Compound & Space group & Functional & Shear modulus G [GPa] & Young's modulus [GPa] & Poisson's ratio & D_calc [g/cc] & Inverse volume compressibility [GPa] & Universal anisotropy index A^U \\
\hline
Ga5Co2Ca & Immm, no. 71 & r2SCAN & 38.2 & 99.0 & 0.29 & 6.39 & 79.0 & 0.26 \\